RPBE gives monoclinic LuSbAs (C2) (uniaxial strain ε = +3% along [010]) a density of states within about 0.4 eV of the Fermi level of 0.298 states/eV per atom. DFT (r2SCAN) gives tetragonal LaYTi₂O₆ (P4/mmm) a volume of 11.9 Å³ per atom. DFT (PBE) predicts that a 2D slab of ordered W₀.₅Mo₀.₅SeTe has an electron affinity of 3.66 eV. PET-MAD-S 1.6 (machine-learned potential) gives rhombohedral ordered In₀.₈Al₀.₂P (R3m) an elastic constant C44 of 28.58 GPa. DFT (PBEsol) predicts that cubic Cs₂LuAgI₆ (Fm-3m) has a calculated smallest direct gap of 2.163 eV. SevenNet-0 (machine-learned potential) gives RuCoAl (Cmcm) (+1% biaxial strain in the (001) plane) an energy relative to the unstrained cell of 2.192 meV/atom and a mean in-plane stress, positive in tension of 2.698 GPa. DFT (PBE) predicts that monoclinic In₂GaAl₃N₆ (Cm) (+0.75% biaxial strain parallel to (001)) has a volume of 12.6 Å³ per atom. DFT (PBE) gives trigonal ordered Hf₀.₂₅Zr₀.₂₅Ti₀.₅Mo₂ (P3m1) a density of states within about 0.4 eV of the Fermi level of 0.769 states/eV per atom.